{"formula": "PrSiB3", "sg": "I41/amd", "xc": "DFT (PBE)", "shear modulus [GPa]": 88, "elastic modulus [GPa]": 217}
{"formula": "KAg2SiTe4", "sg": "I-42m", "xc": "r2SCAN meta-GGA", "shear modulus [GPa]": 10, "elastic modulus [GPa]": 28}
{"formula": "U-Co compound UCo", "sg": "I213", "xc": "r2SCAN meta-GGA", "shear modulus [GPa]": 71.5, "elastic modulus [GPa]": 193}
{"formula": "Ti-Nb-In compound TiNbIn2", "sg": "P4/mmm", "xc": "r2SCAN meta-GGA", "shear modulus [GPa]": 60, "elastic modulus [GPa]": 156}
{"formula": "lanthanum beryllium silicide (LaBeSi)", "sg": "I41md", "xc": "r2SCAN meta-GGA", "shear modulus [GPa]": 66, "elastic modulus [GPa]": 156}
{"formula": "La-Zn-Bi compound La2ZnBi4", "sg": "P-4m2", "xc": "r2SCAN meta-GGA", "shear modulus [GPa]": 28, "elastic modulus [GPa]": 72}
{"formula": "O3-NaScO2", "sg": "R-3m", "xc": "r2SCAN meta-GGA", "shear modulus [GPa]": 79.5, "elastic modulus [GPa]": 194}
{"formula": "Mg3Ge2O5(OH)4", "sg": "P31m", "xc": "r²SCAN+rVV10", "shear modulus [GPa]": 27, "elastic modulus [GPa]": 72}